Calculated properties

β-Si₃N₄(0001) with NH₂ and NH coverages of 6.0 and 6.0 nm⁻², band of the scissor of NH2 bonded to Si (one mode per cell) at the reacting site before the step N-H* + SiCl4 → N-SiCl3* + HCl, 1.5 nm² cell by GGA-PBEsol (remark: not checked against measurements) → absolute IR intensity A per cell (E-field perpendicular to the surface) 29 km/mol
Si₀.₅Ge₀.₅(100)-2×1 with one Cl saturating the dangling bond of each dimer atom, etch step (*Ge)SiCl3 + H(g) → *Ge• + SiHCl3(g) (H• breaking the last Si-Ge back bond, from the Si side; once the site has reacted with 2 Cl2), at a site with one Si that starts bonded to Cl at 2.07, Cl at 2.07, Cl at 2.08, Cl at 2.69 and Ge at 2.55 Å, whose 2.55 Å bond breaks, 1.22 nm² cell by rev-vdW-DF2//r2SCAN+rVV10 (remark: not checked against measurements; includes the strain of a crowded layer; one random arrangement of the alloy) → adsorption energy E_ads before reaction (negative = exothermic) -0.07 eV, energy of the separated products relative to the separated reactants for the best site found -3.51 eV
sapphire (Al₂O₃), complex formed by an O-site vacancy and a C-for-Al substitution (V_O–C_Al), net spin 0 μB at charge +3 and 1 μB at charge +2, in a metastable form at charge +2 by DD-r2SCAN (remark: it has rearranged away from the named sites; one charge is never the lowest (negative U); an unsure charge correction; from an extrapolated curve; such barriers missed their lab check, and real ones can be far lower) → ΔE_b for electron capture, q = +3 (classical, from potential energy curves along the configuration coordinate) 1.65 eV
IrO₂ (space group #136), vanadium-for-Ir substitution, rich limits set by the pure elements or spontaneous vacancies, ignoring other compounds by RPBE on r2SCAN geometries (remark: not checked against measurements) → dissolution energy of V from bulk V (Ir-rich) -4.61 eV, dissolution energy of V from bulk V (O-rich) -6.44 eV
W/Ti(2 ML)/Ta(110) (single adatom, pseudomorphic film) by transition-state theory on PBEsol (remark: not checked against measurements; a lower route may have been missed; the program warned about an electronic state; the added element's arrangement is assumed) → per-path rate constant for hopping in the lowest-barrier direction at 25 °C 26000 s⁻¹, per-path rate constant for hopping in the lowest-barrier direction at 100 °C 1.1e+06 s⁻¹, per-path rate constant for hopping in the lowest-barrier direction at 250 °C 8.5e+07 s⁻¹, per-path rate constant for hopping in the lowest-barrier direction at 400 °C 9.4e+08 s⁻¹
solid Mo(C5H5)(allyl)(CO)2, molecular crystal, space group P21/c, 8 formula units per primitive cell, hypothetical packing copied from the Cr analogue, an ordered model of a disordered crystal by r2SCAN-D4//rev-vdW-DF2 (remark: the same calculation in rev-vdW-DF2 missed its lab check on differences between like compounds) → molar enthalpy of sublimation at T = 298 K 81.4 kJ/mol
bare (100) face of diamond, reconstructed 2×1 with symmetric dimers, O atom (bonded to H and C) of intact adsorbed acetic acid, coverage 0.99 per nm² by HSE06 ΔSCF on r2SCAN+rVV10 geometries (remark: not checked against measurements; a lower magnetic state wasn't used; at best metastable, as a reacted form is lower) → O 1s core-level shift with respect to the O atom bound to H and C in gaseous AcOH -2.50 eV
(101)-oriented alpha-cristobalite SiO₂ with 4.9 Q3 Si-OH surface sites per nm², band of the bend of OH bonded to Si (mixed with the Si-O stretch of OH bonded to Si; motion of the slab's own bonds; the higher in wavenumber of 2 such; 4 modes per cell) at the reacting site before the step O-SiMe3* + AlCl3 → O-AlCl2* + SiMe3Cl (earlier: SiMe3(NMe2) binds at O-H and loses NMe2 as HNMe2), 1.6 nm² cell by rev-vdW-DF2 (remark: not checked against measurements) → absolute IR intensity A per cell (E-field perpendicular to the surface) 31 km/mol
TaKO₃ (space group #221), cubic perovskite structure, in shear on (110) along [1-10], other stresses relaxed by r²SCAN (remark: past the first instability in r2SCAN) → deformation energy (1.4% strain in shear) 1.5 meV/atom, deformation energy (3.5% strain in shear) 9.2 meV/atom, deformation energy (7% strain in shear) 36.5 meV/atom, deformation energy (10.5% strain in shear) 80.4 meV/atom, deformation energy (14% strain in shear) 138.6 meV/atom, deformation energy (17.5% strain in shear) 208.8 meV/atom
a-In-Zn-O (cation ratio In:Zn = 1:2), O atom (bonded to 1 In and 3 Zn; 3.16 Å from the defect) at an O vacancy (charge +2; the missing O was bonded to 1 In and 3 Zn; nearest metals Zn at 1.8 Å, In at 2.5 Å, Zn at 2.5 Å, Zn at 2.6 Å and In at 3.3 Å) by HSE06 on r2SCAN geometries (remark: such values missed their lab check; a learned potential made the glass; includes a lasting rearrangement of the glass) → nuclear quadrupole coupling constant C_Q of ¹⁷O 2.50 MHz
bare Pd(111) surface, ordered monolayer of the carboxylic acid C7H6O2 (R-COOH → RCOO* + ½ H2, R = phenyl), 5.09 molecules per nm², 2 per cell by rev-vdW-DF2 (remark: not checked against measurements; r2SCAN+rVV10's magnetism here may be an artefact; without spin, though the layer may be magnetic) → per-molecule reaction energy ΔE_r (from the uncoated surface and gaseous reactant, ΔE_r < 0 favorable) -0.65 eV, areal reaction energy ΔE/A (uncoated surface and gas as reference, ΔE < 0 favorable) -3.3 eV/nm²
rocksalt MgO, Hg-for-Mg substitution (Hg_Mg), net spin 1 μB at charge -1 and 0 μB at charge -2 by DD-r2SCAN (remark: such values missed their lab check) → reorganization energy in charge state -1, from the optimized geometry of charge state -2 1.24 eV, S (q = -1, from the q = -2 geometry) 17, ħΩ (charge -1, -1/-2 configuration coordinate) 65 meV, reorganization energy in charge state -2, from the optimized geometry of charge state -1 1.19 eV, S (q = -2, from the q = -1 geometry) 16, ħΩ (charge -2, -1/-2 configuration coordinate) 65 meV
Al₇ScN₈ (space group #8), interstitial Pt (Ptᵢ), an ordered alloy by r2SCAN with HSE06 band edges (remark: a lower state may be missing; not converged with the cell's size; spin-orbit coupling matters here, and is left out; less sure for a partly filled d or f shell; the host's gap may be too narrow) → donor level (1+/0) above E_v 1.53 eV, donor level (1+/0) below E_c 3.81 eV, transition level (0/2-) above E_v 5.04 eV, transition level (0/2-) below E_c 0.31 eV
single Mg atom on unsupported 1H-phase MoSe₂ monolayer with one substitutional O at an upper-face Se site by r2SCAN+rVV10 (remark: not checked against measurements) → through-layer migration barrier for an atom landing on the upper face, relative to its landing site 3.82 eV, through-sheet diffusion barrier from below, starting at the landing site 3.03 eV
ZnTe (space group F-43m), S on Te's site at the Te core of the 30° Shockley partial, Burgers vector 1/6⟨112⟩, line along ⟨110⟩, glide plane (111), lowest core structure found, one defect per 17.3 Å of line by HSE06 on r2SCAN geometries (remark: not checked against measurements) → most stable charge state at the dislocation core with the Fermi level at mid-gap 0.00 e, most stable charge state in the bulk with the Fermi level at mid-gap 0.00 e, +2/0 charge-state transition energy at the dislocation core, referenced to the bulk valence band edge 0.81 eV
monoclinic HfO₂ (space group #14), complex formed by a Ta-for-Hf substitution and a Mg-for-Hf substitution (Ta_Hf–Mg_Hf), charge -1, atom: O with 1 Ta at 1.99 Å, 1 Hf at 2.03 Å and 1 Mg at 2.04 Å, 2.0 Å from the defect by PBEsol ΔSCF on r2SCAN geometries (remark: such values missed their lab check) → O 1s core-level shift relative to the same site in the perfect crystal -0.29 eV, O 1s XPS chemical shift vs. the mean of all oxygen sites in the defect-free crystal -0.53 eV
bare wz-ZnO(10-10), ligand transfer O* + POCl3 → O-POCl2* + Cl*, which hands Cl to a top Zn atom (originally bonded to 3 O), 1.34 nm² cell by r2SCAN+rVV10 (remark: not checked against measurements) → activation energy from the adsorbed state 0.21 eV, ΔE_TS (relative to the separated reactants) -0.89 eV, reverse activation energy 2.60 eV
H-covered AlN(000-1) surface, reaction Mg(C5H5)2(g) + H* → MgC5H5* + C5H6(g) (exchange with a surface group; the molecule's C atom bonds to the surface group's H atom, and the rest of the molecule stays on the surface) at a surface N atom, H on three top atoms in four, 1.00 nm² cell by r2SCAN+rVV10 → change in the pre-reaction adsorption energy on including ZPE -0.02 eV
H interstitial in low-density amorphous InGaZnO₄ (4.75 g/cm³), 168-atom sample no. 7 by HSE06 (relaxed in HSE06) + transition-state theory with r2SCAN prefactors (remark: a learned potential made the glass; the activation energy is too high, to judge by measurements) → log D (base 10, D in cm²/s) at 100 °C with E_F pinned at the CBM and trapping in the -1 charge state -19.6, log D (base 10, D in cm²/s) at 200 °C with E_F pinned at the CBM and trapping in the -1 charge state -15.9, log D (base 10, D in cm²/s) at 300 °C with E_F pinned at the CBM and trapping in the -1 charge state -13.5, log D (base 10, D in cm²/s) at 400 °C with E_F pinned at the CBM and trapping in the -1 charge state -11.8
a Si vacancy near the interface of SiO2 on Si(111), 8.0 Å into the Si from interface 1, at a site bonded to 4 Si by HISS (remark: one site in one model; the same calculation in HSE06 missed its lab check) → effective correlation energy U (negative for negative-U behavior), charge state +1 0.33 eV
Ru(CH₃C(O)CHC(CH₂)O)* → Ru* + CH₃C(O)CHC(CH₂)O* on RuAl(110) (mixed Al/Ru termination) by rev-vdW-DF2 (remark: this method puts whole depositions too far uphill) → ΔE_rxn (species adsorbed separately) 0.28 eV
a-In-Ga-O (cation ratio In:Ga = 2:1), In atom (bonded to 5 O; 2.62 Å from the defect) at interstitial H (charge +1; as a hydroxyl; nearest metals In at 2.6 Å, Ga at 2.6 Å, In at 2.7 Å, In at 2.8 Å and In at 3.5 Å) by HSE06 on r2SCAN geometries (remark: such values missed their lab check, which had only other elements; a learned potential made the glass) → quadrupole coupling constant C_Q of ¹¹⁵In 321 MHz
interstitial O near the interface of amorphous HfO2 on amorphous In2O3, 5.0 Å into the amorphous In2O3 from interface 2, bonded to 2 In + 1 O at charge +2, bonded to 3 In at charge -2 by HSE06 (remark: one site in one model; the defect moves or rebonds away from this site) → total spin magnetization in charge state 0 0.00 Bohr magnetons, d(O–In), shortest bond of the O atom, q = 0 2.130 Å, IAO partial charge on O (charge state 0) -0.82 e
amorphous In-Zn oxide (In:Zn = 1:5), In atom (with a share of the trapped electrons; neighbours O at 2.11, 2.15 and 2.17 Å; nearest metal Zn at 2.52 Å; 1.65 Å from the defect) at an O vacancy with one H 3.5 Å away (charge -1; as H on metal; the missing O was bonded to 1 In and 3 Zn; the metals nearest to the vacant site are In at 1.6 Å, Zn at 1.9 Å, Zn at 2.6 Å, Zn at 2.6 Å and Zn at 3.0 Å) by HSE06 on r2SCAN geometries (remark: such values missed their lab check, which had only other elements; a learned potential made the glass; metals trap two of the electrons, and in HSE06 such forms are almost never as stable as charge +1; includes a lasting rearrangement of the glass) → quadrupole coupling constant C_Q of ¹¹⁵In -483 MHz, quadrupolar asymmetry 0.34
N₂H₄ adsorbed on the (111) surface of iridium precovered with 1.9 hfac per nm², 1.61 nm² cell, hfac: hexafluoroacetylacetonate by RPBE//rev-vdW-DF2 (remark: the same calculation in rev-vdW-DF2 missed its lab check on clean surfaces) → adsorption energy E_ads (negative = bound) -0.82 eV
monolayer boron phosphide on a polar monolayer of CuInP2Se6, 2×2 on 1×1 cells, the polar layer strained to fit, the polar layer's dipole away from boron phosphide, which lies on its side without the Cu by optB86b-vdW (remark: not checked against measurements; sensitive to the choice of valence shells) → interlayer adhesion energy 18.94 meV/Å^2, perpendicular distance between facing atomic planes of neighbouring layers 3.610 Å
Si-site vacancy close to the interface of a HfO₂/SiO₂ bilayer on Si(110), 4.4 Å into the Si from interface 1, the upper (110) face of Si against SiO2, at a site bonded to 4 Si by HISS (remark: one site in one model; a nearby site is lower; a lower state of another sort isn't counted; the same calculation in HSE06 missed its lab check) → E(+1/0) − E_V, with E_V of Si 0.31 eV, E(0/-1) − E_V, with E_V of Si 0.95 eV, E(-1/-2) − E_V, with E_V of Si 1.32 eV
Cu_Al substitution at the (112)[1-10] STGB in θ-CuAl₂, 1.21 solute atoms per nm² by LAK + Landauer transport (remark: the same calculation in r2SCAN missed its lab check on pure metals' clean boundaries; may include another fault beside the boundary; a lower structure may exist; may not be converged) → change in specific resistance relative to the clean grain boundary -0.018 fΩ m², resistance-area product 0.594 fΩ m², ⟨R⟩, average electron reflection probability 36.6 %, G/A (Landauer) 0.6169 ×10¹⁵ S/m²
SiH2Cl2 adsorbed on Si-terminated MnP-type RhSi(011) (axes b < a < c) precovered with 17.7 F per nm², 1.58 nm² cell by RPBE//rev-vdW-DF2 (remark: the same calculation in rev-vdW-DF2 missed its lab check on clean surfaces; the surface itself rearranges; the layer rearranges into a lower form than its reference; an adsorbed state may be short-lived; the layer has a lower arrangement that the search missed; may include a further rebuilding of the surface) → adsorption energy E_ads (negative = bound) 0.17 eV, coverage-induced change in adsorption energy from the clean surface (positive if weaker) -0.06 eV
adsorbed NO on Al-terminated NiAl(100) by optB88-vdW//rev-vdW-DF2 (remark: the same calculation in rev-vdW-DF2 missed its lab check on binding energies) → harmonic Gibbs free energy of adsorption at 10 Pa and 200 °C -2.88 eV, harmonic Gibbs free energy of adsorption at 10 Pa and 300 °C -2.62 eV, harmonic Gibbs free energy of adsorption at 10 Pa and 400 °C -2.36 eV
β-PbF₂(111) surface, reaction PbCl2* → Pb vacancy + PbCl2(g) at a top Pb atom (originally bonded to 7 F), 1.35 nm² cell by RPBE//r2SCAN+rVV10 (remark: not checked against measurements; may include a rearrangement of the surface; the vacancy's form may be peculiar to r2SCAN+rVV10) → etch product desorption energy 1.67 eV
the reaction Rh(CH2CHCHCH2)(Cp)* → Rh(Cp)* + CH2CHCHCH2* on Rh(211) precovered with 7.3 CO per nm², 1.78 nm² cell by harmonic transition-state theory on r2SCAN+rVV10//rev-vdW-DF2 (remark: the same calculation in rev-vdW-DF2 missed its lab check on clean surfaces' barriers; the saddle has no imaginary mode on a rigid slab; a lower path may have been missed; the slab's lower magnetic state isn't used; may be too fast, as any rise to the separated fragments isn't counted) → log10 of the forward rate coefficient in s⁻¹ at 200 °C 11.0, log10 of the forward rate coefficient in s⁻¹ at 300 °C 11.2, log10 of the forward rate coefficient in s⁻¹ at 400 °C 11.4, common logarithm of the reaction probability per surface collision from the gas phase at 300 °C, layer blocking not included 0.0